First-principles data

[PBE] monoclinic Ag2 Bi1 Cs2 K2 Sb1 [No. 6]: average distance from K to its 15 nearest neighbors = 4.152 Å, average distance from Cs to its 15 nearest neighbors = 4.138 Å